Relaxed structures from a DFT study of O2 adsorbed on Ir(111) precovered with 1.9 (Cp) per nm²

They can include metastable forms and reference structures, such as a clean host or a free molecule. Learned potentials proposed many of the starting structures, and made any amorphous part.

A slab (C15H15Ir150O2), relaxed in rev-vdW-DF2 with the first 100 atoms held:
182
Lattice="13.643 0 0 -6.8215 11.8152 0 0 0 27.5" pbc="T T F"
Ir 1.364 0.788 6
Ir 4.093 0.788 6
Ir 6.821 0.788 6
Ir 9.55 0.788 6
Ir 12.279 0.788 6
Ir 0 3.151 6
Ir 2.729 3.151 6
Ir 5.457 3.151 6
Ir 8.186 3.151 6
Ir 10.914 3.151 6
Ir -1.364 5.514 6
Ir 1.364 5.514 6
Ir 4.093 5.514 6
Ir 6.822 5.514 6
Ir 9.55 5.514 6
Ir -2.729 7.877 6
Ir 0 7.877 6
Ir 2.729 7.877 6
Ir 5.457 7.877 6
Ir 8.186 7.877 6
Ir -4.093 10.24 6
Ir -1.364 10.24 6
Ir 1.364 10.24 6
Ir 4.093 10.24 6
Ir 6.822 10.24 6
Ir 0 0 8.228
Ir 2.729 0 8.228
Ir 5.457 0 8.228
Ir 8.186 0 8.228
Ir 10.914 0 8.228
Ir -1.364 2.363 8.228
Ir 1.364 2.363 8.228
Ir 4.093 2.363 8.228
Ir 6.822 2.363 8.228
Ir 9.55 2.363 8.228
Ir -2.729 4.726 8.228
Ir 0 4.726 8.228
Ir 2.729 4.726 8.228
Ir 5.457 4.726 8.228
Ir 8.186 4.726 8.228
Ir -4.093 7.089 8.228
Ir -1.364 7.089 8.228
Ir 1.364 7.089 8.228
Ir 4.093 7.089 8.228
Ir 6.821 7.089 8.228
Ir -5.457 9.452 8.228
Ir -2.729 9.452 8.228
Ir 0 9.452 8.228
Ir 2.729 9.452 8.228
Ir 5.457 9.452 8.228
Ir 0 1.575 10.456
Ir 2.729 1.575 10.456
Ir 5.457 1.575 10.456
Ir 8.186 1.575 10.456
Ir 10.914 1.575 10.456
Ir -1.364 3.938 10.456
Ir 1.364 3.938 10.456
Ir 4.093 3.938 10.456
Ir 6.822 3.938 10.456
Ir 9.55 3.938 10.456
Ir -2.729 6.301 10.456
Ir 0 6.301 10.456
Ir 2.729 6.301 10.456
Ir 5.457 6.301 10.456
Ir 8.186 6.301 10.456
Ir -4.093 8.665 10.456
Ir -1.364 8.665 10.456
Ir 1.364 8.665 10.456
Ir 4.093 8.665 10.456
Ir 6.821 8.665 10.456
Ir -5.457 11.027 10.456
Ir -2.729 11.027 10.456
Ir 0 11.027 10.456
Ir 2.729 11.027 10.456
Ir 5.457 11.027 10.456
Ir 1.364 0.788 12.684
Ir 4.093 0.788 12.684
Ir 6.821 0.788 12.684
Ir 9.55 0.788 12.684
Ir 12.279 0.788 12.684
Ir 0 3.151 12.684
Ir 2.729 3.151 12.684
Ir 5.457 3.151 12.684
Ir 8.186 3.151 12.684
Ir 10.914 3.151 12.684
Ir -1.364 5.514 12.684
Ir 1.364 5.514 12.684
Ir 4.093 5.514 12.684
Ir 6.822 5.514 12.684
Ir 9.55 5.514 12.684
Ir -2.729 7.877 12.684
Ir 0 7.877 12.684
Ir 2.729 7.877 12.684
Ir 5.457 7.877 12.684
Ir 8.186 7.877 12.684
Ir -4.093 10.24 12.684
Ir -1.364 10.24 12.684
Ir 1.364 10.24 12.684
Ir 4.093 10.24 12.684
Ir 6.822 10.24 12.684
Ir 5.461 0.005 14.91
Ir 8.169 -0.001 14.896
Ir 9.568 2.35 14.929
Ir 1.374 2.376 14.893
Ir 4.114 2.363 14.91
Ir 6.814 2.362 14.902
Ir 12.261 2.358 14.925
Ir -2.722 4.727 14.896
Ir 0.004 4.724 14.909
Ir 2.712 4.718 14.911
Ir 5.464 4.733 14.897
Ir 8.193 4.742 14.915
Ir -1.352 7.086 14.914
Ir 1.347 7.073 14.908
Ir 4.101 7.086 14.897
Ir 6.825 7.093 14.913
Ir 9.538 7.082 14.908
Ir 2.729 9.442 14.883
Ir 8.177 9.445 14.9
Ir -2.73 9.457 14.903
Ir 0.003 9.466 14.903
Ir 5.473 9.468 14.945
Ir -4.087 11.813 14.897
Ir 4.087 11.813 14.882
Ir 6.801 11.798 14.921
Ir 0.061 1.572 17.029
Ir 2.724 1.584 17.045
Ir 8.216 1.591 17.044
Ir 2.754 6.325 17.05
Ir -4.071 8.681 17.049
Ir 2.693 10.989 17.038
Ir -1.379 3.94 17.126
Ir 4.11 3.949 17.065
Ir 6.822 3.928 17.055
Ir 9.555 3.939 17.072
Ir -2.74 6.309 17.05
Ir 5.431 6.292 17.146
Ir -1.367 8.649 17.05
Ir 1.378 8.673 17.067
Ir 4.057 8.68 17.051
Ir -5.446 11.039 17.067
Ir 10.92 1.571 17.197
Ir 6.82 8.686 17.247
Ir -2.753 11.016 17.158
Ir 5.455 11.08 17.18
Ir 5.455 1.601 17.273
Ir 1.393 3.927 17.272
Ir -0.007 6.325 17.282
Ir 8.207 6.281 17.286
Ir 0.015 11.008 17.271
O 11.245 1.027 19.074
O 5.127 11.592 19.068
C -0.905 4.189 19.186
C 5.938 6.609 19.192
C -2.223 11.317 19.2
C 4.797 0.983 19.276
C 6.203 1.283 19.313
C 0.469 3.61 19.267
C 1.441 4.67 19.318
C -0.704 5.668 19.281
C 0.702 5.965 19.324
C 7.316 6.035 19.282
C 8.282 7.099 19.321
C 6.135 8.092 19.258
C 7.539 8.39 19.306
C -0.841 10.744 19.276
C 0.125 11.808 19.313
H 5.365 8.764 19.642
H 4.027 1.641 19.682
H 0.639 2.605 19.657
H 7.497 5.04 19.693
H -1.476 6.327 19.681
H 7.955 9.302 19.735
H -0.658 9.748 19.68
H 1.124 11.722 19.743
H 6.63 2.186 19.75
H -1.688 3.725 19.798
H 2.43 4.577 19.769
H 5.164 6.174 19.837
H 1.128 6.864 19.772
H 9.274 7.014 19.767
H -2.989 10.877 19.85

A slab (C15H15Ir150O2), relaxed in rev-vdW-DF2 with the first 100 atoms held:
182
Lattice="13.643 0 0 -6.8215 11.8152 0 0 0 27.5" pbc="T T F"
Ir 1.364 0.788 6
Ir 4.093 0.788 6
Ir 6.821 0.788 6
Ir 9.55 0.788 6
Ir 12.279 0.788 6
Ir 0 3.151 6
Ir 2.729 3.151 6
Ir 5.457 3.151 6
Ir 8.186 3.151 6
Ir 10.914 3.151 6
Ir -1.364 5.514 6
Ir 1.364 5.514 6
Ir 4.093 5.514 6
Ir 6.822 5.514 6
Ir 9.55 5.514 6
Ir -2.729 7.877 6
Ir 0 7.877 6
Ir 2.729 7.877 6
Ir 5.457 7.877 6
Ir 8.186 7.877 6
Ir -4.093 10.24 6
Ir -1.364 10.24 6
Ir 1.364 10.24 6
Ir 4.093 10.24 6
Ir 6.822 10.24 6
Ir 0 0 8.228
Ir 2.729 0 8.228
Ir 5.457 0 8.228
Ir 8.186 0 8.228
Ir 10.914 0 8.228
Ir -1.364 2.363 8.228
Ir 1.364 2.363 8.228
Ir 4.093 2.363 8.228
Ir 6.822 2.363 8.228
Ir 9.55 2.363 8.228
Ir -2.729 4.726 8.228
Ir 0 4.726 8.228
Ir 2.729 4.726 8.228
Ir 5.457 4.726 8.228
Ir 8.186 4.726 8.228
Ir -4.093 7.089 8.228
Ir -1.364 7.089 8.228
Ir 1.364 7.089 8.228
Ir 4.093 7.089 8.228
Ir 6.821 7.089 8.228
Ir -5.457 9.452 8.228
Ir -2.729 9.452 8.228
Ir 0 9.452 8.228
Ir 2.729 9.452 8.228
Ir 5.457 9.452 8.228
Ir 0 1.575 10.456
Ir 2.729 1.575 10.456
Ir 5.457 1.575 10.456
Ir 8.186 1.575 10.456
Ir 10.914 1.575 10.456
Ir -1.364 3.938 10.456
Ir 1.364 3.938 10.456
Ir 4.093 3.938 10.456
Ir 6.822 3.938 10.456
Ir 9.55 3.938 10.456
Ir -2.729 6.301 10.456
Ir 0 6.301 10.456
Ir 2.729 6.301 10.456
Ir 5.457 6.301 10.456
Ir 8.186 6.301 10.456
Ir -4.093 8.665 10.456
Ir -1.364 8.665 10.456
Ir 1.364 8.665 10.456
Ir 4.093 8.665 10.456
Ir 6.821 8.665 10.456
Ir -5.457 11.027 10.456
Ir -2.729 11.027 10.456
Ir 0 11.027 10.456
Ir 2.729 11.027 10.456
Ir 5.457 11.027 10.456
Ir 1.364 0.788 12.684
Ir 4.093 0.788 12.684
Ir 6.821 0.788 12.684
Ir 9.55 0.788 12.684
Ir 12.279 0.788 12.684
Ir 0 3.151 12.684
Ir 2.729 3.151 12.684
Ir 5.457 3.151 12.684
Ir 8.186 3.151 12.684
Ir 10.914 3.151 12.684
Ir -1.364 5.514 12.684
Ir 1.364 5.514 12.684
Ir 4.093 5.514 12.684
Ir 6.822 5.514 12.684
Ir 9.55 5.514 12.684
Ir -2.729 7.877 12.684
Ir 0 7.877 12.684
Ir 2.729 7.877 12.684
Ir 5.457 7.877 12.684
Ir 8.186 7.877 12.684
Ir -4.093 10.24 12.684
Ir -1.364 10.24 12.684
Ir 1.364 10.24 12.684
Ir 4.093 10.24 12.684
Ir 6.822 10.24 12.684
Ir 2.729 0.015 14.913
Ir 10.918 0.035 14.921
Ir 9.575 2.346 14.929
Ir 12.264 2.349 14.936
Ir 1.364 2.366 14.899
Ir 4.075 2.354 14.905
Ir 6.82 2.366 14.884
Ir -2.728 4.726 14.887
Ir 0.018 4.727 14.902
Ir 2.714 4.721 14.908
Ir 5.452 4.74 14.901
Ir 8.183 4.74 14.897
Ir -1.364 7.108 14.903
Ir 1.366 7.104 14.906
Ir 4.1 7.104 14.917
Ir 6.824 7.092 14.914
Ir 9.537 7.085 14.896
Ir -2.723 9.44 14.911
Ir 0.001 9.45 14.911
Ir 2.721 9.439 14.893
Ir 8.172 9.447 14.904
Ir 5.47 9.451 14.9
Ir -1.357 11.81 14.895
Ir 1.374 11.798 14.922
Ir 6.813 11.807 14.913
Ir 4.116 3.946 17.049
Ir -1.385 3.993 17.045
Ir -0.012 6.282 17.044
Ir -4.078 8.672 17.039
Ir -5.46 11.01 17.049
Ir 0.013 1.559 17.1
Ir 5.472 1.576 17.064
Ir 8.146 1.577 17.061
Ir 6.821 3.898 17.051
Ir 9.55 3.964 17.064
Ir -2.735 6.285 17.06
Ir 2.742 6.311 17.062
Ir 5.433 6.289 17.139
Ir 4.065 8.655 17.101
Ir -2.743 11.034 17.051
Ir 2.727 11.041 17.09
Ir 5.492 11.016 17.131
Ir 0.001 11.053 17.139
Ir 2.746 1.565 17.276
Ir 10.911 1.614 17.265
Ir 1.358 3.967 17.261
Ir 8.206 6.262 17.27
Ir 1.348 8.64 17.27
Ir -1.407 8.661 17.273
Ir 6.851 8.663 17.275
O 4.097 10.25 18.433
O 10.852 1.619 19.045
C 0.451 1.826 19.172
C 5.946 6.585 19.193
C 0.006 10.464 19.194
C 1.835 1.275 19.276
C 2.785 2.353 19.322
C 0.621 3.306 19.257
C 2.02 3.633 19.315
C 7.306 5.97 19.27
C 8.305 7.003 19.319
C 6.187 8.06 19.279
C -0.797 8.206 19.317
C 0.693 8.173 19.319
C 7.599 8.314 19.321
C 1.169 9.526 19.281
C -1.2 9.586 19.272
H -0.174 3.947 19.641
H 2.029 0.278 19.673
H 7.46 4.96 19.653
H 5.439 8.747 19.676
H 2.136 9.843 19.673
H -2.151 9.954 19.662
H -0.354 1.367 19.758
H 3.778 2.28 19.767
H 2.423 4.538 19.771
H 5.163 6.159 19.833
H 9.294 6.878 19.761
H 1.248 7.34 19.751
H -1.387 7.403 19.761
H 8.047 9.208 19.756
H 0.029 11.36 19.826

A slab (C15H15Ir150O2), relaxed in rev-vdW-DF2 with the first 100 atoms held:
182
Lattice="13.643 0 0 -6.8215 11.8152 0 0 0 27.5" pbc="T T F"
Ir 1.364 0.788 6
Ir 4.093 0.788 6
Ir 6.821 0.788 6
Ir 9.55 0.788 6
Ir 12.279 0.788 6
Ir 0 3.151 6
Ir 2.729 3.151 6
Ir 5.457 3.151 6
Ir 8.186 3.151 6
Ir 10.914 3.151 6
Ir -1.364 5.514 6
Ir 1.364 5.514 6
Ir 4.093 5.514 6
Ir 6.822 5.514 6
Ir 9.55 5.514 6
Ir -2.729 7.877 6
Ir 0 7.877 6
Ir 2.729 7.877 6
Ir 5.457 7.877 6
Ir 8.186 7.877 6
Ir -4.093 10.24 6
Ir -1.364 10.24 6
Ir 1.364 10.24 6
Ir 4.093 10.24 6
Ir 6.822 10.24 6
Ir 0 0 8.228
Ir 2.729 0 8.228
Ir 5.457 0 8.228
Ir 8.186 0 8.228
Ir 10.914 0 8.228
Ir -1.364 2.363 8.228
Ir 1.364 2.363 8.228
Ir 4.093 2.363 8.228
Ir 6.822 2.363 8.228
Ir 9.55 2.363 8.228
Ir -2.729 4.726 8.228
Ir 0 4.726 8.228
Ir 2.729 4.726 8.228
Ir 5.457 4.726 8.228
Ir 8.186 4.726 8.228
Ir -4.093 7.089 8.228
Ir -1.364 7.089 8.228
Ir 1.364 7.089 8.228
Ir 4.093 7.089 8.228
Ir 6.821 7.089 8.228
Ir -5.457 9.452 8.228
Ir -2.729 9.452 8.228
Ir 0 9.452 8.228
Ir 2.729 9.452 8.228
Ir 5.457 9.452 8.228
Ir 0 1.575 10.456
Ir 2.729 1.575 10.456
Ir 5.457 1.575 10.456
Ir 8.186 1.575 10.456
Ir 10.914 1.575 10.456
Ir -1.364 3.938 10.456
Ir 1.364 3.938 10.456
Ir 4.093 3.938 10.456
Ir 6.822 3.938 10.456
Ir 9.55 3.938 10.456
Ir -2.729 6.301 10.456
Ir 0 6.301 10.456
Ir 2.729 6.301 10.456
Ir 5.457 6.301 10.456
Ir 8.186 6.301 10.456
Ir -4.093 8.665 10.456
Ir -1.364 8.665 10.456
Ir 1.364 8.665 10.456
Ir 4.093 8.665 10.456
Ir 6.821 8.665 10.456
Ir -5.457 11.027 10.456
Ir -2.729 11.027 10.456
Ir 0 11.027 10.456
Ir 2.729 11.027 10.456
Ir 5.457 11.027 10.456
Ir 1.364 0.788 12.684
Ir 4.093 0.788 12.684
Ir 6.821 0.788 12.684
Ir 9.55 0.788 12.684
Ir 12.279 0.788 12.684
Ir 0 3.151 12.684
Ir 2.729 3.151 12.684
Ir 5.457 3.151 12.684
Ir 8.186 3.151 12.684
Ir 10.914 3.151 12.684
Ir -1.364 5.514 12.684
Ir 1.364 5.514 12.684
Ir 4.093 5.514 12.684
Ir 6.822 5.514 12.684
Ir 9.55 5.514 12.684
Ir -2.729 7.877 12.684
Ir 0 7.877 12.684
Ir 2.729 7.877 12.684
Ir 5.457 7.877 12.684
Ir 8.186 7.877 12.684
Ir -4.093 10.24 12.684
Ir -1.364 10.24 12.684
Ir 1.364 10.24 12.684
Ir 4.093 10.24 12.684
Ir 6.822 10.24 12.684
Ir 0.006 0.005 14.912
Ir 5.457 0.002 14.889
Ir 1.35 2.353 14.908
Ir 4.096 2.372 14.903
Ir 6.845 2.37 14.945
Ir 9.55 2.365 14.881
Ir -2.722 4.737 14.898
Ir 0.007 4.738 14.908
Ir 2.736 4.725 14.896
Ir 5.463 4.728 14.91
Ir 8.175 4.724 14.898
Ir -4.087 7.089 14.901
Ir -1.358 7.093 14.909
Ir 1.354 7.079 14.904
Ir 4.111 7.087 14.914
Ir 6.809 7.086 14.905
Ir -0.008 9.44 14.902
Ir -5.452 9.468 14.912
Ir -2.713 9.451 14.906
Ir 2.729 9.464 14.914
Ir 5.465 9.455 14.893
Ir -4.112 11.81 14.909
Ir 1.372 11.807 14.896
Ir 4.097 11.808 14.91
Ir 12.276 2.346 14.957
Ir 2.717 6.308 17.048
Ir 8.207 6.324 17.042
Ir -4.103 8.676 17.047
Ir 1.39 8.68 17.042
Ir 5.46 1.538 17.054
Ir 2.757 1.59 17.056
Ir 8.208 1.598 17.12
Ir 10.871 1.633 17.086
Ir -1.36 3.94 17.057
Ir 4.069 3.93 17.146
Ir 1.378 3.952 17.065
Ir 9.554 3.975 17.053
Ir 4.088 8.673 17.068
Ir 6.825 8.656 17.052
Ir -2.71 11.043 17.067
Ir -0.025 11.038 17.061
Ir 5.463 11.012 17.116
Ir -2.751 6.299 17.156
Ir 2.724 10.988 17.16
Ir -0.008 1.603 17.274
Ir 6.832 3.931 17.258
Ir 0.02 6.29 17.28
Ir 5.444 6.339 17.28
Ir -1.37 8.699 17.273
Ir -5.438 11.016 17.28
O 9.502 1.307 18.805
O 2.704 11.662 19.032
C 4.585 4.22 19.194
C -2.235 6.603 19.2
C 5.918 11.299 19.181
C 12.935 0.962 19.271
C 0.697 1.263 19.324
C 5.965 3.648 19.266
C 6.93 4.712 19.309
C 4.781 5.702 19.278
C -0.855 6.029 19.281
C 6.186 6.003 19.318
C 0.112 7.092 19.318
C -2.035 8.085 19.277
C -0.629 8.385 19.316
C 7.294 10.725 19.278
C -5.381 11.787 19.326
H 12.155 1.614 19.666
H 6.154 2.646 19.655
H 7.927 4.616 19.74
H -0.676 5.033 19.689
H 4.011 6.359 19.684
H -2.805 8.745 19.68
H -0.202 9.291 19.747
H 7.473 9.723 19.671
H 1.117 2.165 19.771
H 3.818 3.773 19.838
H -3.004 6.162 19.846
H 6.609 6.904 19.761
H 1.106 7.008 19.757
H 5.114 10.854 19.778
H -4.389 11.699 19.771

A slab (C15H15Ir150O2), relaxed in rev-vdW-DF2 with the first 100 atoms held:
182
Lattice="13.643 0 0 -6.8215 11.8152 0 0 0 27.5" pbc="T T F"
Ir 1.364 0.788 6
Ir 4.093 0.788 6
Ir 6.821 0.788 6
Ir 9.55 0.788 6
Ir 12.279 0.788 6
Ir 0 3.151 6
Ir 2.729 3.151 6
Ir 5.457 3.151 6
Ir 8.186 3.151 6
Ir 10.914 3.151 6
Ir -1.364 5.514 6
Ir 1.364 5.514 6
Ir 4.093 5.514 6
Ir 6.822 5.514 6
Ir 9.55 5.514 6
Ir -2.729 7.877 6
Ir 0 7.877 6
Ir 2.729 7.877 6
Ir 5.457 7.877 6
Ir 8.186 7.877 6
Ir -4.093 10.24 6
Ir -1.364 10.24 6
Ir 1.364 10.24 6
Ir 4.093 10.24 6
Ir 6.822 10.24 6
Ir 0 0 8.228
Ir 2.729 0 8.228
Ir 5.457 0 8.228
Ir 8.186 0 8.228
Ir 10.914 0 8.228
Ir -1.364 2.363 8.228
Ir 1.364 2.363 8.228
Ir 4.093 2.363 8.228
Ir 6.822 2.363 8.228
Ir 9.55 2.363 8.228
Ir -2.729 4.726 8.228
Ir 0 4.726 8.228
Ir 2.729 4.726 8.228
Ir 5.457 4.726 8.228
Ir 8.186 4.726 8.228
Ir -4.093 7.089 8.228
Ir -1.364 7.089 8.228
Ir 1.364 7.089 8.228
Ir 4.093 7.089 8.228
Ir 6.821 7.089 8.228
Ir -5.457 9.452 8.228
Ir -2.729 9.452 8.228
Ir 0 9.452 8.228
Ir 2.729 9.452 8.228
Ir 5.457 9.452 8.228
Ir 0 1.575 10.456
Ir 2.729 1.575 10.456
Ir 5.457 1.575 10.456
Ir 8.186 1.575 10.456
Ir 10.914 1.575 10.456
Ir -1.364 3.938 10.456
Ir 1.364 3.938 10.456
Ir 4.093 3.938 10.456
Ir 6.822 3.938 10.456
Ir 9.55 3.938 10.456
Ir -2.729 6.301 10.456
Ir 0 6.301 10.456
Ir 2.729 6.301 10.456
Ir 5.457 6.301 10.456
Ir 8.186 6.301 10.456
Ir -4.093 8.665 10.456
Ir -1.364 8.665 10.456
Ir 1.364 8.665 10.456
Ir 4.093 8.665 10.456
Ir 6.821 8.665 10.456
Ir -5.457 11.027 10.456
Ir -2.729 11.027 10.456
Ir 0 11.027 10.456
Ir 2.729 11.027 10.456
Ir 5.457 11.027 10.456
Ir 1.364 0.788 12.684
Ir 4.093 0.788 12.684
Ir 6.821 0.788 12.684
Ir 9.55 0.788 12.684
Ir 12.279 0.788 12.684
Ir 0 3.151 12.684
Ir 2.729 3.151 12.684
Ir 5.457 3.151 12.684
Ir 8.186 3.151 12.684
Ir 10.914 3.151 12.684
Ir -1.364 5.514 12.684
Ir 1.364 5.514 12.684
Ir 4.093 5.514 12.684
Ir 6.822 5.514 12.684
Ir 9.55 5.514 12.684
Ir -2.729 7.877 12.684
Ir 0 7.877 12.684
Ir 2.729 7.877 12.684
Ir 5.457 7.877 12.684
Ir 8.186 7.877 12.684
Ir -4.093 10.24 12.684
Ir -1.364 10.24 12.684
Ir 1.364 10.24 12.684
Ir 4.093 10.24 12.684
Ir 6.822 10.24 12.684
Ir 5.457 0.003 14.912
Ir 1.365 2.372 14.886
Ir 4.114 2.361 14.911
Ir 6.812 2.363 14.9
Ir 9.568 2.352 14.928
Ir 12.255 2.364 14.938
Ir -2.715 4.721 14.902
Ir -0.003 4.724 14.911
Ir 2.723 4.725 14.898
Ir 5.461 4.742 14.904
Ir 8.186 4.741 14.909
Ir -1.355 7.082 14.907
Ir 1.343 7.077 14.914
Ir 4.104 7.076 14.909
Ir 6.82 7.089 14.91
Ir 9.54 7.077 14.917
Ir 2.729 9.442 14.883
Ir 8.182 9.448 14.896
Ir -2.729 9.458 14.901
Ir 0 9.464 14.905
Ir 5.461 9.466 14.936
Ir -4.089 11.813 14.898
Ir 1.344 11.813 14.894
Ir 4.084 11.811 14.881
Ir 6.799 11.799 14.921
Ir 0.057 1.568 17.031
Ir 2.713 1.589 17.046
Ir 8.209 1.593 17.041
Ir 6.823 3.925 17.047
Ir -2.743 6.311 17.047
Ir -1.365 8.652 17.047
Ir 2.692 10.981 17.039
Ir 1.395 3.927 17.148
Ir 4.084 3.946 17.065
Ir 9.544 3.931 17.064
Ir 2.742 6.314 17.058
Ir -4.069 8.679 17.057
Ir 1.373 8.669 17.071
Ir 4.055 8.68 17.053
Ir 6.833 8.686 17.124
Ir -5.45 11.031 17.073
Ir 10.909 1.555 17.184
Ir -2.757 11.014 17.159
Ir 5.454 11.061 17.186
Ir 5.45 1.6 17.269
Ir -1.375 3.926 17.251
Ir 0.006 6.325 17.284
Ir 5.429 6.3 17.268
Ir 8.212 6.301 17.285
Ir 0.013 11.008 17.271
O 11.213 1.004 19.069
O 5.129 11.589 19.067
C 0.872 4.211 19.192
C 6.814 8.142 19.184
C -2.228 11.318 19.201
C 4.789 0.985 19.273
C 6.195 1.287 19.309
C -0.503 3.626 19.259
C -1.475 4.682 19.309
C 0.665 5.691 19.281
C 6.06 5.868 19.317
C 7.551 5.863 19.326
C -0.743 5.98 19.321
C 5.626 7.238 19.264
C 7.995 7.23 19.28
C -0.846 10.747 19.277
C 0.12 11.813 19.311
H -0.697 2.619 19.635
H 4.017 1.64 19.678
H 6.622 2.191 19.745
H -2.47 4.574 19.744
H 1.432 6.351 19.69
H 4.671 7.59 19.657
H 8.95 7.573 19.681
H -0.659 9.753 19.684
H 1.119 11.729 19.74
H 1.642 3.766 19.833
H 8.117 5.048 19.778
H 5.481 5.06 19.767
H -1.175 6.878 19.765
H 6.808 9.049 19.801
H -2.996 10.876 19.847

A slab (C15H15Ir150), relaxed in rev-vdW-DF2 with the first 100 atoms held:
180
Lattice="13.643 0 0 -6.8215 11.8152 0 0 0 27.5" pbc="T T F"
Ir 1.364 0.788 6
Ir 4.093 0.788 6
Ir 6.821 0.788 6
Ir 9.55 0.788 6
Ir 12.279 0.788 6
Ir 0 3.151 6
Ir 2.729 3.151 6
Ir 5.457 3.151 6
Ir 8.186 3.151 6
Ir 10.914 3.151 6
Ir -1.364 5.514 6
Ir 1.364 5.514 6
Ir 4.093 5.514 6
Ir 6.822 5.514 6
Ir 9.55 5.514 6
Ir -2.729 7.877 6
Ir 0 7.877 6
Ir 2.729 7.877 6
Ir 5.457 7.877 6
Ir 8.186 7.877 6
Ir -4.093 10.24 6
Ir -1.364 10.24 6
Ir 1.364 10.24 6
Ir 4.093 10.24 6
Ir 6.822 10.24 6
Ir 0 0 8.228
Ir 2.729 0 8.228
Ir 5.457 0 8.228
Ir 8.186 0 8.228
Ir 10.914 0 8.228
Ir -1.364 2.363 8.228
Ir 1.364 2.363 8.228
Ir 4.093 2.363 8.228
Ir 6.822 2.363 8.228
Ir 9.55 2.363 8.228
Ir -2.729 4.726 8.228
Ir 0 4.726 8.228
Ir 2.729 4.726 8.228
Ir 5.457 4.726 8.228
Ir 8.186 4.726 8.228
Ir -4.093 7.089 8.228
Ir -1.364 7.089 8.228
Ir 1.364 7.089 8.228
Ir 4.093 7.089 8.228
Ir 6.821 7.089 8.228
Ir -5.457 9.452 8.228
Ir -2.729 9.452 8.228
Ir 0 9.452 8.228
Ir 2.729 9.452 8.228
Ir 5.457 9.452 8.228
Ir 0 1.575 10.456
Ir 2.729 1.575 10.456
Ir 5.457 1.575 10.456
Ir 8.186 1.575 10.456
Ir 10.914 1.575 10.456
Ir -1.364 3.938 10.456
Ir 1.364 3.938 10.456
Ir 4.093 3.938 10.456
Ir 6.822 3.938 10.456
Ir 9.55 3.938 10.456
Ir -2.729 6.301 10.456
Ir 0 6.301 10.456
Ir 2.729 6.301 10.456
Ir 5.457 6.301 10.456
Ir 8.186 6.301 10.456
Ir -4.093 8.665 10.456
Ir -1.364 8.665 10.456
Ir 1.364 8.665 10.456
Ir 4.093 8.665 10.456
Ir 6.821 8.665 10.456
Ir -5.457 11.027 10.456
Ir -2.729 11.027 10.456
Ir 0 11.027 10.456
Ir 2.729 11.027 10.456
Ir 5.457 11.027 10.456
Ir 1.364 0.788 12.684
Ir 4.093 0.788 12.684
Ir 6.821 0.788 12.684
Ir 9.55 0.788 12.684
Ir 12.279 0.788 12.684
Ir 0 3.151 12.684
Ir 2.729 3.151 12.684
Ir 5.457 3.151 12.684
Ir 8.186 3.151 12.684
Ir 10.914 3.151 12.684
Ir -1.364 5.514 12.684
Ir 1.364 5.514 12.684
Ir 4.093 5.514 12.684
Ir 6.822 5.514 12.684
Ir 9.55 5.514 12.684
Ir -2.729 7.877 12.684
Ir 0 7.877 12.684
Ir 2.729 7.877 12.684
Ir 5.457 7.877 12.684
Ir 8.186 7.877 12.684
Ir -4.093 10.24 12.684
Ir -1.364 10.24 12.684
Ir 1.364 10.24 12.684
Ir 4.093 10.24 12.684
Ir 6.822 10.24 12.684
Ir 0.004 0 14.893
Ir 5.458 0.002 14.913
Ir 10.915 -0.001 14.893
Ir -1.364 2.382 14.912
Ir 1.364 2.372 14.903
Ir 4.109 2.36 14.916
Ir 6.808 2.359 14.911
Ir 9.549 2.366 14.894
Ir -2.714 4.725 14.902
Ir -0.002 4.729 14.914
Ir 2.724 4.725 14.902
Ir 5.458 4.737 14.906
Ir 8.185 4.744 14.91
Ir -1.353 7.085 14.908
Ir 1.347 7.083 14.918
Ir 4.104 7.074 14.919
Ir 6.823 7.085 14.912
Ir 9.541 7.077 14.919
Ir 2.728 9.45 14.892
Ir 5.465 9.443 14.9
Ir 8.186 9.445 14.897
Ir -2.727 9.458 14.903
Ir 0.003 9.464 14.909
Ir -4.085 11.812 14.903
Ir 1.346 11.807 14.902
Ir 8.22 1.593 17.045
Ir 6.825 3.924 17.048
Ir -2.74 6.311 17.047
Ir -1.362 8.654 17.049
Ir -0.001 1.534 17.055
Ir 2.701 1.582 17.054
Ir 10.896 1.56 17.078
Ir 1.387 3.923 17.15
Ir 4.079 3.943 17.068
Ir 9.552 3.915 17.06
Ir 2.741 6.312 17.06
Ir -4.071 8.677 17.057
Ir 1.382 8.68 17.074
Ir 4.068 8.691 17.054
Ir 6.822 8.698 17.14
Ir -5.467 11.035 17.075
Ir 2.748 11.02 17.073
Ir 5.452 11.035 17.076
Ir -2.757 11.013 17.155
Ir 5.447 1.601 17.269
Ir -1.384 3.909 17.269
Ir 0.009 6.325 17.278
Ir 5.43 6.301 17.271
Ir 8.214 6.299 17.277
Ir 0.019 11.01 17.272
C 0.874 4.216 19.195
C 6.825 8.117 19.191
C -2.238 11.313 19.199
C 4.779 0.979 19.274
C 6.184 1.282 19.311
C -0.503 3.637 19.272
C -1.474 4.697 19.313
C 0.672 5.697 19.275
C 6.077 5.841 19.316
C 7.567 5.839 19.316
C -0.736 5.992 19.314
C 5.638 7.21 19.27
C 8.008 7.208 19.275
C -0.857 10.743 19.277
C 0.108 11.808 19.312
H 4.005 1.635 19.675
H 6.609 2.185 19.75
H -0.682 2.636 19.668
H 1.44 6.358 19.682
H 4.684 7.556 19.669
H 8.964 7.551 19.676
H -0.67 9.747 19.681
H 1.106 11.722 19.744
H 1.644 3.774 19.838
H -2.467 4.602 19.753
H 5.501 5.027 19.757
H 8.138 5.022 19.76
H -1.165 6.892 19.756
H 6.822 9.013 19.824
H -3.009 10.87 19.841
